DFT results

SCAN gives substitutional silver in face-centered cubic platinum (1 in 27) (remark: doubtful: it includes the strain energy of another functional's geometry) an energy of substitution of 0.11 eV. GGA-PBE gives the (010) surface of FeCo (Cmmm) (4.0 Å film) (remark: doubtful) a density of states N(E) averaged over approximately E_F ± 0.2 eV of 0.843 states/eV per atom.